First-principles data

According to DFT-HSE06, nitrogen incorporated in place of oxygen in an amorphous Ga-Zn-O network (Ga-to-Zn ratio of 5 to 1) (O site, originally CN = 3 with r(O–Ga) = 1.84, 1.86, 2.01 Å) (remark: a learned potential made the glass; not checked against measurements, and a related check on crystals missed; a single hole may be bound too weakly; one site in one model; may include the glass's own relaxation; includes a lasting rearrangement of the glass) has a donor level (+1/0) below Ec of 1.97 eV and a donor level (+1/0) above Ev of 1.61 eV.
According to DFT-r2SCAN, H interstitial in amorphous In-Si-O (In:Si = 14:1) (simulation cell of 152 atoms, sample ID 1) (remark: a learned potential made the glass; not checked against measurements; the RPA puts such levels lower in energy) has a +1/-1 charge-state transition level measured downward from the CBM (each charge at its preferred site, non-hydride configurations excluded at -1) of -1.39 eV and an Ec − E(+1/-1), lowest-energy site for each charge state of -1.39 eV.
According to DFT-r2SCAN, interstitial O in amorphous In-Ga-Zn-O with an In:Ga:Zn atomic ratio of 2:1:3 (at a site where it rests at charge 0 as a peroxide ion, with O bonded to Zn at 2.01 Å, Ga at 2.13 Å, Zn at 2.39 Å, and O bonded to Zn at 1.98 Å, Zn at 2.09 Å, In at 2.50 Å) (remark: a learned potential made the glass; not checked against measurements, and a related check on crystals missed; the RPA puts such levels lower in energy; one site in one model; includes a lasting rearrangement of the glass) has a transition level (0/-2) below Ec of 0.26 eV.
According to DD-RSH-CAM + a hydrogenic model with r²SCAN's band mass, Na_Sn in α-OSn (remark: an unsure finite-size correction; the host's gap may be too wide; this method missed its lab check) has an acceptor level (0/-1) below Ec of 0.45 eV.
According to HSE06 (relaxed in HSE06), nitrogen incorporated in place of oxygen in an amorphous Ga-Zn-O network (Ga-to-Zn ratio of 1 to 1) (O site, originally CN = 3 with r(O–Ga) = 1.85, 1.89 Å and r(O–Zn) = 1.97 Å) (remark: a learned potential made the glass; not checked against measurements, and a related check on crystals missed; the RPA puts such levels lower in energy; one site in one model; includes a lasting rearrangement of the glass) has a transition level (+1/-1) below Ec of 1.68 eV.
According to DFT-HSE06, Alᵢ in B-Nb₂O₅ (remark: a lower state may be missing; the host's gap is unsure; this method missed its lab check) has a triple donor level (+3/+2) below Ec of 0.48 eV.
At the DFT-r2SCAN level, interstitial O in amorphous In-Ga-Zn-O with an In:Ga:Zn atomic ratio of 3:1:1 (site hosting a peroxo group at net defect charge 0, with Zn–O (1.97 Å) and Ga–O (2.04 Å) bonds to one atom and two In–O bonds (2.09, 2.19 Å) to the other) (remark: a learned potential made the glass; not checked against measurements, and a related check on crystals missed; the RPA puts such levels lower in energy; one site in one model; includes a lasting rearrangement of the glass) shows a transition level (0/-2) below Ec of 0.41 eV.
At the r²SCAN+rVV10+SOC level, Ag-for-N substitution in a suspended h-BN monolayer (remark: the conduction band edge is a weakly bound state; such values missed their lab check) shows a double donor level (+2/+1) below Ec of 6.35 eV, a donor level (+1/0) below Ec of 4.18 eV and an acceptor level (0/-1) below Ec of 0.64 eV.
At the HISS level, O interstitial in amorphous In-Zn-O (In:Zn = 5:1) (where at net charge 0 the defect is a peroxide dumbbell, its two O ends bound to In at 2.19/2.20/2.64 Å and 2.13/2.29 Å respectively) (remark: a learned potential made the glass; not checked against measurements, and a related check on crystals missed; a single hole may be bound too weakly; one site in one model; includes a lasting rearrangement of the glass; a lower form of another sort isn't counted) shows an acceptor level (0/-1) below Ec of 0.43 eV.
According to DD-PBE0, Cl_O in amorphous In-Ga-Zn-O (In:Ga:Zn = 1:1:2) (on the O site with neighbors Zn (1.93 Å), Zn (2.01 Å), In (2.08 Å) and Zn (2.11 Å) in the pristine host) (remark: a learned potential made the glass; not checked against measurements; one site in one model; one of its charges may have a lower form; the ion has left its site, so it's more like an interstitial near a neutral vacancy; includes a lasting rearrangement of the glass) has a transition level (+1/-1) below Ec of 0.02 eV.
At the HISS level, interstitial O in amorphous In-Ga oxide (In:Ga = 1:2) (at a site where it rests at charge 0 as a peroxide ion, with O bonded to Ga at 1.91 Å, Ga at 1.94 Å, and O bonded to Ga at 1.99 Å, Ga at 2.03 Å) (remark: a learned potential made the glass; not checked against measurements, and a related check on crystals missed; one site in one model; includes a lasting rearrangement of the glass) shows a transition level (0/-2) below Ec of 1.55 eV.
At the DD-RSH-CAM level, C_Ba in rhombohedral BaO₃Ti (remark: not converged with the cell's size) shows a donor level (+1/0) below Ec of 0.30 eV.